{"compound": "Co2PtPd", "space_group": "P4/nmm, #129", "method": "EAM (force field)", "wavenumber of the lowest-lying optical phonon at the Brillouin zone centre (negative if imaginary) [cm^-1]": 53.47}
{"compound": "BaLaNSe", "space_group": "Pca21, #29", "method": "AM05", "remark": "doubtful", "mh* (harmonic average over directions) [m₀]": 1.556}